Calculated properties

FeZrScSiGe in Cm was studied in r2SCAN, where its mean nearest-neighbour (NN) distance of germanium for a coordination number of 3 equals 2.447 Å and its mean nearest-neighbour (NN) distance of silicon for a coordination number of 3 equals 2.388 Å.